Computed values

GGA-PBEsol run on La3Bi2Te [Immm] (remark: without LO-TO splitting) finished: highest zone-center phonon frequency = 135 cm⁻¹
GAM run on Li3BaSr2P3 [R32] (remark: doubtful) finished: hole mass (harmonic mean over directions) = 0.705 m_e
GGA-PBEsol run on CsTlI2 [R3m] finished: static dielectric constant = 9.8
HSE03 run on ScHf3Ti2 [Amm2] finished: volume = 21.1 Å³ per atom
MACE-MPA-0 (machine-learned potential) run on Mg2SeTe [I-42d], -2.4% biaxial strain in the (001) plane finished: volume = 29.8 Å³ per atom
r²SCAN run on Li3Ga [Fm-3m] finished: volume = 15.9 Å³ per atom
r²SCAN+D3(BJ) run on Ag2SnBr6 [R-3], at 4 GPa (remark: without LO-TO splitting) finished: highest zone-center phonon frequency = 221 cm⁻¹
GGA-PBEsol run on SnAsSe [Pnna] (remark: doubtful: it includes the strain energy of another functional's geometry) finished: formation energy = -0.16 eV per atom
rev-vdW-DF2 run on TiWS2Se2 [P-3m1], at 6 GPa finished: lowest optical phonon at the zone centre (negative if imaginary) = 50.96 cm⁻¹
GGA-PBEsol run on B2PAs [Pmc21] (remark: without LO-TO splitting) finished: highest zone-center phonon frequency = 769 cm⁻¹
r²SCAN run on Li4CaSb2 [R-3m] finished: formation energy = -0.90 eV per atom
HSE run on SrAgSi3 [I4mm], +2.4% biaxial strain in the (110) plane finished: calculated band gap = 0.00 eV
MACE-MPA-0 (machine-learned potential) run on AuGaTe2 [I-42d] finished: volume = 31.2 Å³ per atom
r²SCAN run on TaW6 [R-3m] finished: formation energy = -0.06 eV per atom
r²SCAN+D3(BJ) run on Ca2Sb2O7 [C2/m] finished: calculated band gap = 3.18 eV [expt.: Ca2Sb2O7 (Imma): band gap = 4.02 eV]
GGA-PBEsol run on Sn4GePb3 [Pmm2] finished: lowest optical phonon at the zone centre (negative if imaginary) = 13.05 cm⁻¹